* Ag2Cu7 in I4/mmm: MEAM (force field) (remark: doubtful: it relaxed to a cell whose proportions differ from the given one's by over 8%) bulk modulus 135 GPa
* Sb2ScAlO6 in R3m: r²SCAN bulk modulus 101 GPa
* Pt4Ni5PdCu2 in I4mm: EAM (force field) bulk modulus 178 GPa
* AlRhIrMg in F-43m, No. 216: PBEsol bulk modulus 189 GPa
* BiAlCsH in P3m1, No. 156: SevenNet-l3i5 (machine-learned potential) bulk modulus 14 GPa
* AlAg4Sc5 in P4/mmm, No. 123: PET-MAD-S 1.6 (machine-learned potential) bulk modulus 77 GPa
* Ag4Cd6Sr in P-6m2, No. 187: r²SCAN bulk modulus 62 GPa
* Mn5V4Nb in P4/mmm, No. 123: SevenNet-l3i5 (machine-learned potential) bulk modulus 240 GPa
* BaIr4Si4 in I4/m: PBEsol bulk modulus 174 GPa
* U4SbPN4 in Cmmm, No. 65: SevenNet-l3i5 (machine-learned potential) bulk modulus 104 GPa
* Al2Pd4TiHf in P-6m2, No. 187: PBEsol bulk modulus 167 GPa
* Ni2LaMgSi2 in P-3m1, No. 164: SevenNet-l3i5 (machine-learned potential) bulk modulus 110 GPa
* TiMo8 in I4/mmm: PET-OMat-S (machine-learned potential) bulk modulus 233 GPa
* NbWB in Cmcm: PET-OMAD-S (machine-learned potential) bulk modulus 256 GPa
* RuTiBa2O6 in Fm-3m, No. 225: r²SCAN bulk modulus 183 GPa
* Rb5KBr6 in Cm, No. 8: HSE06 bulk modulus 13 GPa